Calculated properties

AlCoBeO₄ (space group P4₁22) (temperature: 300) was studied in HSE06, where its lattice thermal conductivity in its best direction at 300 K by the Boltzmann equation in HSE06 equals 46.80 W/(m K), its mean lattice thermal conductivity with one isotope of each element at 300 K by the Boltzmann equation in HSE06 equals 44.48 W/(m K), its share of the heat-carrying phonons' scattering that is by four-phonon collisions at 300 K by the Boltzmann equation in HSE06 equals 1.6 %, its free path beyond which half of the heat is carried at 300 K by the Boltzmann equation in HSE06 equals 103.8 nm, its lattice thermal conductivity along a at 300 K by the Boltzmann equation in HSE06 equals 43.12 W/(m K) and its lattice thermal conductivity along b at 300 K by the Boltzmann equation in HSE06 equals 43.12 W/(m K).
a Nb₂Ta₁₃(310) slab (space group P4₂/mnm) was studied in GGA-PBEsol, where its work function equals 4.1 eV.
Li₃O₂F (space group R3̄m) was studied in rev-vdW-DF2, where its formation energy equals -2.0 eV per atom.
Within r2SCAN0, ZrTm₂O₅ (space group Cmcm) is found to have a volume of 15 Å³ per atom.
Within r2SCAN+rVV10, Pd₃Se₄ (space group C2/m) is found to have a formation energy of -0.3 eV per atom.
a SrGe₈O₂(011̄1) slab (space group P3̄m1) was studied in r²SCAN, where its surface energy equals 1.0 J/m².
CuLi₃S₈ (space group P2₁/c) (wavelength: 633, thickness: 10) was studied in r²SCAN, where its contrast of the reflectance between polarisations at 633 nm equals 38 points, its mean absorption of a small sphere in water from 400 to 700 nm equals 14.3 μm² per μm³, its mean absorption of a small sphere in water from 700 to 1350 nm equals 27.5 μm² per μm³ and its mean ε2 of the transitions between bands from 800 to 2500 nm equals 12.8.
Ti₄Ni₁₅O₂₄ (space group P3̄m1) was studied in r2SCAN+U, where its theoretical least direct gap equals 1.76 eV.